DFT results

Task: estimate the HSEsol result for FrAsH(010) surface in C2/m (thickness t = 8.6 Å).
Answer: ionization potential 2.77 eV

Q: What does r2SCAN give for AuSn$_4$Sb$_2$ in C2/m?
A: The lattice constant a is 12.89 Å, the lattice constant b is 4.260 Å, the lattice constant c is 7.930 Å, the density is 7.419 g/cm³, the mean distance to the nearest neighbour is 2.800 Å and the β of the conventional cell is 109.8 °.

Task: estimate the GFN1-xTB (tight binding) result for As replacing Si (site 7 of 11) in Si$_{11}$C$_3$ in Cm (on 1 of 33 sublattice sites).
Answer: density of states within about 0.4 eV of the Fermi level 0.142 states/eV per atom

Task: estimate the PET-OMat-S (machine-learned potential) result for a neutral Cu vacancy in Ir$_2$CuAl$_4$ in R-3m (49-atom supercell, referenced to the pure elements).
Answer: defect formation energy 0.68 eV

Task: estimate the PBEsol+DMFT result for a neutral Cr vacancy in V2Cr2GaSe8 in Imm2 (26-atom cell).
Answer: largest lasting moment of a d shell in the paramagnet 3.179 μB and largest instantaneous moment of a d shell 3.415 μB

Q: What does LDA give for Ga$_4$Bi$_3$Sb in P-43m?
A: The density of states within about 0.4 eV of the Fermi level is 0.103 states/eV per atom.

Q: What does optB88-vdW give for SrMg$_2$Rh$_2$(100) surface in P4/mbm (thickness t = 7.8 Å) (remark: doubtful: it includes the strain energy of another functional's geometry)?
A: The surface energy is 1.61 J/m².

Task: estimate the SCAN+rVV10 result for a two-dimensional crystal of Ca$_2$HgI$_4$ in R-3m (thickness of 2 layers).
Answer: ionization potential 6.52 eV

Q: What does LDA give for Ca$_4$In$_2$O(001) surface in I4$_1$/amd (thickness t = 13.7 Å) (remark: doubtful: it includes the strain energy of another functional's geometry)?
A: The surface energy is 0.89 J/m².

Task: estimate the AM05 result for Co$_2$PtNi$_4$(010) surface in Imm2 (thickness t = 7.0 Å).
Answer: density of states within about 0.2 eV of the Fermi level 1.434 states/eV per atom, spin polarisation near the Fermi level -74.82 % and largest spin moment on one atom 1.930 μB

Task: estimate the EAM (force field) result for the (001) surface of NiAu6Cu5 in Immm (6.0 Å film).
Answer: surface energy 1.30 J/m²

Task: estimate the PBEsol result for CaSe$_2$O$_5$ in C2/c (remark: without LO-TO splitting).
Answer: top optical phonon 863 cm⁻¹

Task: estimate the PET-OMat-S (machine-learned potential) result for the point defect V(C)⁰ (next to 1 Cr and 5 Nb) in C₂CrNb₂W in No. 99 (24-atom supercell, referenced to the pure elements).
Answer: defect formation energy 1.01 eV

Q: What does LDA give for W replacing Y in A-type Y$_2$O$_3$ in P-3m1 (on 1 of 18 sublattice sites)?
A: The net spin moment of the cell is 3.001 μB and the largest spin moment on one atom is 2.192 μB.

Task: estimate the HSE06+D3 result for a two-dimensional crystal of ordered Sb$_2$S$_{0.5}$Te$_{2.5}$ in Cm (thickness of 3 layers).
Answer: calculated smallest direct gap 0.336 eV

Task: estimate the GAM result for Ti$_2$Si(10-10) surface in P-62m (thickness t = 17.7 Å) (remark: doubtful: it includes the strain energy of another functional's geometry).
Answer: surface energy 2.82 J/m²

Task: estimate the r2SCAN result for the (11-20) surface of HfPo in P63/mmc (5.6 Å film).
Answer: surface energy 0.61 J/m²

Task: estimate the r2SCAN result for a neutral Ca-on-Sr antisite in SrCa3Mg4 in P4/mmm (32-atom cell, from the pure elements).
Answer: defect formation energy -0.07 eV

Task: estimate the r2SCAN+D3(BJ) result for a two-dimensional crystal of Hf$_2$ZrSnS$_8$ in C2/m (thickness of 2 layers).
Answer: ionization potential 6.86 eV

Task: estimate the PET-OMat-S (machine-learned potential) result for Y3Cu4Si2 in C2/m.
Answer: bulk modulus 87 GPa

Task: estimate the r2SCAN result for the (010) surface of Sn6AsTe3S2 in C2/m (6.4 Å film).
Answer: surface energy 0.33 J/m²

Task: estimate the r2SCAN result for a neutral Cu interstitial in K2AgCuF6 in I4/mmm (30-atom cell).
Answer: largest shift of a host atom 1.323 Å

Q: What does HSE06 give for Mg$_2$Sc$_6$C in Fm-3m?
A: The density of states within about 0.4 eV of the Fermi level is 0.666 states/eV per atom.

Q: What does HSE06 give for a neutral Al vacancy (10-fold site) in AgGa$_4$Al$_3$ in P-1 (supercell of 32 atoms)?
A: The density of states within about 0.4 eV of the Fermi level is 0.329 states/eV per atom.